At the HSE level, LaAsO4 in I41/amd shows a theoretical band gap of 6.00 eV. According to HISS+SOC, TiIr7 in Fm-3m (+1% biaxial strain in the (001) plane) has a theoretical band gap of 0.00 eV. According to HSE, K4PtP2S8 in P-1, No. 2 has a theoretical band gap of 3.29 eV. At the r²SCAN level, Lu3GeS2 in P-3m1, No. 164 (fixed Sc3GeS2 cell) shows a theoretical band gap of 0.00 eV. According to MS2, MgPtCuGa in F-43m, No. 216 has a theoretical band gap of 0.00 eV. According to HSE, half-Heusler LuPdBi has a theoretical band gap of 0.00 eV. According to vdW-DF3-opt1, ordered LiGaS1.5Se0.5 in C2, No. 5 has a theoretical band gap of 2.66 eV. At the HSE level, Na3SbSe4 (sodium selenoantimonate) in I-42m, No. 121 shows a theoretical band gap of 2.51 eV. At the r2SCAN+rVV10 level, Ga3VO7 in R3m, No. 160 (+2% (11-20) biaxial strain) shows a theoretical band gap of 3.68 eV. According to LDA, Ge3Ga3Sb3SeS2 in P31m, No. 157 has a theoretical band gap of 0.47 eV. At the MS2 level, LiTiPdAl in F-43m, No. 216 (remark: doubtful: the cell isn't fully relaxed) shows a theoretical band gap of 0.00 eV. According to HSE06+D3(BJ), Re3S3Se2Te in P3m1 has a theoretical band gap of 0.00 eV. According to N12, In2Al4P3As3 in P3m1, No. 156 has a theoretical band gap of 1.46 eV. According to GW (G0W0 from HSE06), Cs2AuAs in Cmcm has a theoretical band gap of 1.81 eV. At the r²SCAN level, Au2Al2Se3Te in C2 (at 2 GPa) shows a theoretical band gap of 1.59 eV. According to HSE12+SOC, KAgZrF6 in P312, No. 149 has a theoretical band gap of 5.96 eV. According to r²SCAN, HgO (mercuric oxide) in I4/m, No. 87 has a theoretical band gap of 0.92 eV. As measured, HgO (Pnma) has a band gap of 2.15 eV (300 K). At the HSEsol level, VW in Amm2, No. 38 shows a theoretical band gap of 0.00 eV. At the r2SCAN50 level, Ga2S3 (gallium(III) sulfide) in C2/m, No. 12 shows a theoretical band gap of 5.02 eV. When Ga2S3 (Cc) is measured, the band gap is 2.8 eV. According to HSE, B3 magnesium sulfide has a theoretical band gap of 4.55 eV. At the HSE level, Mg2HgZnSe4 in P3m1 (on the lattice of Mg2HgZnS4) shows a theoretical band gap of 1.95 eV. According to r2SCANh, CaO2 (calcium peroxide) in C2/c, No. 15 (-3% (001) biaxial strain) has a theoretical band gap of 4.69 eV. According to LDA, Re2MoS4Se2 in P-6m2, No. 187 has a theoretical band gap of 0.00 eV. According to HSE, CoPd3Ni4 in P4/mmm (remark: doubtful: the cell isn't fully relaxed) has a theoretical band gap of 0.00 eV.